Simulation summary

Ti3Sn (Pm-3n); DFT-PBEsol; cell volume per atom 17.3 A^3/atom
RhB (P-6m2); DFT-PBEsol; cell volume per atom 10.2 A^3/atom